Computed values

Zr2SbP (P63/mmc) | r2SCAN | unsigned quadrupole coupling constant (QCC) of Sb 65.7 MHz | highest-frequency Sb NQR line 19.7 MHz | zz component of the P electric-field-gradient tensor in its principal axis system 0.49 ×10²¹ V/m² | P-site field-gradient asymmetry parameter 0.00
BaPd8As4 (No. 87) | r2SCAN | unsigned quadrupole coupling constant (QCC) of As 44.0 MHz | highest-frequency As NQR line 23.0 MHz
ZrNiGa (P-62m) | r2SCAN | unsigned quadrupole coupling constant (QCC) of Ga 11.4 MHz | highest-frequency Ga NQR line 6.20 MHz
La2CoMnO6 (P21/c) | r2SCAN+U | unsigned quadrupole coupling constant (QCC) of Co 107 MHz | highest-frequency Co NQR line 22.8 MHz | zz component of the Mn electric-field-gradient tensor in its principal axis system -0.25 ×10²¹ V/m² | Mn-site field-gradient asymmetry parameter 0.22 | unsigned quadrupole coupling constant (QCC) of Mn 2.01 MHz | highest-frequency Mn NQR line 0.597 MHz
Rb3CaMn2Br9 (P-3m1) | r2SCAN+U+rVV10 | unsigned quadrupole coupling constant (QCC) of Mn 0.684 MHz | highest-frequency Mn NQR line 0.205 MHz
K2Ag2ZrSe4 (No. 21) | r2SCAN+rVV10 | unsigned quadrupole coupling constant (QCC) of Zr 1.67 MHz | highest-frequency Zr NQR line 0.455 MHz | zz component of the Se electric-field-gradient tensor in its principal axis system 11.4 ×10²¹ V/m² | Se-site field-gradient asymmetry parameter 0.71
MgCrRh4In2 (No. 123) | r2SCAN | unsigned quadrupole coupling constant (QCC) of Cr 1.51 MHz | highest-frequency Cr NQR line 0.862 MHz | zz component of the Rh electric-field-gradient tensor in its principal axis system 2.27 ×10²¹ V/m² | Rh-site field-gradient asymmetry parameter 0.60
Cs2SrH4 (No. 139) | r2SCAN+rVV10 | unsigned quadrupole coupling constant (QCC) of Sr 1.72 MHz | highest-frequency Sr NQR line 0.286 MHz
Na2Cu(NO3)4 (No. 14) | r2SCAN+U | unsigned quadrupole coupling constant (QCC) of Cu 54.5 MHz | highest-frequency Cu NQR line 27.3 MHz
SrLaRh2N2 (No. 115) | r2SCAN | unsigned quadrupole coupling constant (QCC) of La 28.4 MHz | highest-frequency La NQR line 6.08 MHz | zz component of the Rh electric-field-gradient tensor in its principal axis system -14.4 ×10²¹ V/m² | Rh-site field-gradient asymmetry parameter 0.08 | zz component of the N electric-field-gradient tensor in its principal axis system -3.26 ×10²¹ V/m² | N-site field-gradient asymmetry parameter 0.12
PbBiInCl6 (P-31c) | r2SCAN+rVV10 | unsigned quadrupole coupling constant (QCC) of Cl 15.6 MHz | highest-frequency Cl NQR line 8.77 MHz
Na3Ba3AsP2 (No. 189) | r2SCAN+rVV10 | unsigned quadrupole coupling constant (QCC) of Ba 70.2 MHz | highest-frequency Ba NQR line 35.2 MHz | zz component of the As electric-field-gradient tensor in its principal axis system -1.71 ×10²¹ V/m² | As-site field-gradient asymmetry parameter 0.00 | unsigned quadrupole coupling constant (QCC) of As 12.8 MHz | highest-frequency As NQR line 6.42 MHz
Ba2NdSbO6 (No. 148) | r2SCAN | unsigned quadrupole coupling constant (QCC) of Sb 2.50 MHz | highest-frequency Sb NQR line 0.751 MHz | zz component of the O electric-field-gradient tensor in its principal axis system 6.27 ×10²¹ V/m² | O-site field-gradient asymmetry parameter 0.11 | unsigned quadrupole coupling constant (QCC) of O 3.88 MHz | highest-frequency O NQR line 1.16 MHz
TaVRu (P4/nmm) | r2SCAN | unsigned quadrupole coupling constant (QCC) of V 0.158 MHz | highest-frequency V NQR line 0.034 MHz | zz component of the Ru electric-field-gradient tensor in its principal axis system -1.79 ×10²¹ V/m² | Ru-site field-gradient asymmetry parameter 0.00 | unsigned quadrupole coupling constant (QCC) of Ru 19.9 MHz | highest-frequency Ru NQR line 5.97 MHz
C10H10LiNO3 (No. 5) | r2SCAN+rVV10 | unsigned quadrupole coupling constant (QCC) of N 1.55 MHz | highest-frequency N NQR line 1.39 MHz
CsNpBr6 (No. 166) | r2SCAN+U | unsigned quadrupole coupling constant (QCC) of Br 122 MHz | highest-frequency Br NQR line 61.6 MHz
PuBrCl (P3m1) | r2SCAN+rVV10 | unsigned quadrupole coupling constant (QCC) of Cl 0.802 MHz | highest-frequency Cl NQR line 0.401 MHz
YMnCo3B (No. 191) | r2SCAN | unsigned quadrupole coupling constant (QCC) of Co 43.4 MHz | highest-frequency Co NQR line 9.30 MHz | zz component of the B electric-field-gradient tensor in its principal axis system -0.33 ×10²¹ V/m² | B-site field-gradient asymmetry parameter 0.00 | unsigned quadrupole coupling constant (QCC) of B 0.322 MHz | highest-frequency B NQR line 0.161 MHz
CuAsS2 (No. 62) | r2SCAN+rVV10 | unsigned quadrupole coupling constant (QCC) of As 141 MHz | highest-frequency As NQR line 70.3 MHz
Hf3Zn3N (No. 227) | r2SCAN | unsigned quadrupole coupling constant (QCC) of N 0.334 MHz | highest-frequency N NQR line 0.250 MHz
NaLiScF5 (No. 15) | r2SCAN | unsigned quadrupole coupling constant (QCC) of Li 0.054 MHz | highest-frequency Li NQR line 0.028 MHz | zz component of the Sc electric-field-gradient tensor in its principal axis system 3.10 ×10²¹ V/m² | Sc-site field-gradient asymmetry parameter 0.82 | unsigned quadrupole coupling constant (QCC) of Sc 16.5 MHz | highest-frequency Sc NQR line 3.27 MHz
Tl2ScSbTe4 (No. 10) | r2SCAN+rVV10 | unsigned quadrupole coupling constant (QCC) of Sb 36.7 MHz | highest-frequency Sb NQR line 10.2 MHz
La5Sc4In4 (No. 87) | r2SCAN | unsigned quadrupole coupling constant (QCC) of In 103 MHz | highest-frequency In NQR line 17.2 MHz
Zr2Fe3Ga4 (Fmmm) | r2SCAN | unsigned quadrupole coupling constant (QCC) of Ga 28.9 MHz | highest-frequency Ga NQR line 15.4 MHz